Simulation summary

r2SCAN+D3(BJ)-ATM gives In2BiSbS6 [#31] an energy of mixing from InSbS3 and InBiS3 in the Pnma structure of 2.625 meV/atom.